Computed values

When a surface O atom (bonded to 2 Hf, and to Zr of the adsorbate; 0.1 Å above the adsorbate-free surface's top heavy atom) beside intact adsorbed Zr(NMe2)4 on clean monoclinic HfO2(-111) surface (coverage = 0.76/nm2) is calculated with r2SCAN+rVV10, the shortest bond length O-Hf is 2.06 Å, the longest bond length O-Hf is 2.16 Å and the bond length O-Zr (to the adsorbate) is 2.18 Å.